{"formula": "SbSiSe3", "sg": "R-3", "xc": "r2SCAN+rVV10", "mean atoms-in-molecules (AIM) charge on Sb [e]": 1.00, "mean atoms-in-molecules (AIM) charge on Si [e]": 1.63, "mean atoms-in-molecules (AIM) charge on Se [e]": -0.88}
{"formula": "HfRhAl5", "sg": "P4/mmm", "xc": "r²SCAN", "mean atoms-in-molecules (AIM) charge on Hf [e]": 0.90, "mean atoms-in-molecules (AIM) charge on Rh [e]": -4.30, "mean atoms-in-molecules (AIM) charge on Al [e]": 0.68}
{"formula": "zinc(II) chloride", "sg": "I-42d", "xc": "r2SCAN+rVV10", "mean atoms-in-molecules (AIM) charge on Zn [e]": 1.18, "mean atoms-in-molecules (AIM) charge on Cl [e]": -0.59}
{"formula": "ScZrPd14", "sg": "P4/mmm", "xc": "r²SCAN", "mean atoms-in-molecules (AIM) charge on Sc [e]": 1.67, "mean atoms-in-molecules (AIM) charge on Zr [e]": 1.84, "mean atoms-in-molecules (AIM) charge on Pd [e]": -0.25}
{"formula": "HfZr5Al2", "sg": "Pbam", "xc": "r²SCAN", "mean atoms-in-molecules (AIM) charge on Hf [e]": 0.18, "mean atoms-in-molecules (AIM) charge on Zr [e]": 0.45, "mean atoms-in-molecules (AIM) charge on Al [e]": -1.21}
{"formula": "Nb2V2Mo3", "sg": "C2/m", "xc": "r²SCAN", "mean atoms-in-molecules (AIM) charge on Nb [e]": 0.26, "mean atoms-in-molecules (AIM) charge on V [e]": 0.52, "mean atoms-in-molecules (AIM) charge on Mo [e]": -0.52}
{"formula": "Li3CeCl7", "sg": "Cm", "xc": "r2SCAN+rVV10", "mean atoms-in-molecules (AIM) charge on Li [e]": 0.91, "mean atoms-in-molecules (AIM) charge on Ce [e]": 2.23, "mean atoms-in-molecules (AIM) charge on Cl [e]": -0.71}
{"formula": "Y2Ru3Si", "sg": "R-3m", "xc": "r²SCAN", "mean atoms-in-molecules (AIM) charge on Y [e]": 1.56, "mean atoms-in-molecules (AIM) charge on Ru [e]": -0.97, "mean atoms-in-molecules (AIM) charge on Si [e]": -0.20}
{"formula": "Fe3Sn2Ge", "sg": "P6/mmm", "xc": "r²SCAN", "mean atoms-in-molecules (AIM) charge on Fe [e]": 0.08, "mean atoms-in-molecules (AIM) charge on Sn [e]": 0.02, "mean atoms-in-molecules (AIM) charge on Ge [e]": -0.30}
{"formula": "C16H32In2N4", "sg": "P-1", "xc": "r2SCAN+rVV10", "mean atoms-in-molecules (AIM) charge on N [e]": -1.31, "mean atoms-in-molecules (AIM) charge on H [e]": -0.04, "mean atoms-in-molecules (AIM) charge on In [e]": 1.10, "mean atoms-in-molecules (AIM) charge on C [e]": 0.27}
{"formula": "Fe4AuAl5", "sg": "P4/mmm", "xc": "r²SCAN", "mean atoms-in-molecules (AIM) charge on Fe [e]": -1.63, "mean atoms-in-molecules (AIM) charge on Au [e]": -1.61, "mean atoms-in-molecules (AIM) charge on Al [e]": 1.62}
{"formula": "NaCu(IO3)3", "sg": "P-1", "xc": "r²SCAN", "mean atoms-in-molecules (AIM) charge on Na [e]": 0.91, "mean atoms-in-molecules (AIM) charge on Cu [e]": 1.29, "mean atoms-in-molecules (AIM) charge on I [e]": 2.68, "mean atoms-in-molecules (AIM) charge on O [e]": -1.14}
{"formula": "NaCuScTe3", "sg": "P2_1/m", "xc": "r2SCAN+rVV10", "mean atoms-in-molecules (AIM) charge on Na [e]": 0.86, "mean atoms-in-molecules (AIM) charge on Cu [e]": 0.17, "mean atoms-in-molecules (AIM) charge on Sc [e]": 1.67, "mean atoms-in-molecules (AIM) charge on Te [e]": -0.90}
{"formula": "Ca4AgInN2", "sg": "Amm2", "xc": "r²SCAN", "mean atoms-in-molecules (AIM) charge on Ca [e]": 1.38, "mean atoms-in-molecules (AIM) charge on Ag [e]": -0.83, "mean atoms-in-molecules (AIM) charge on In [e]": -0.66, "mean atoms-in-molecules (AIM) charge on N [e]": -2.01}
{"formula": "La3Ni2Rh2Ge4", "sg": "Immm", "xc": "r²SCAN", "mean atoms-in-molecules (AIM) charge on La [e]": 1.56, "mean atoms-in-molecules (AIM) charge on Ni [e]": -0.32, "mean atoms-in-molecules (AIM) charge on Rh [e]": -1.02, "mean atoms-in-molecules (AIM) charge on Ge [e]": -0.50}
{"formula": "FrVS3", "sg": "P-1", "xc": "r2SCAN+rVV10", "mean atoms-in-molecules (AIM) charge on Fr [e]": 0.84, "mean atoms-in-molecules (AIM) charge on V [e]": 1.57, "mean atoms-in-molecules (AIM) charge on S [e]": -0.80}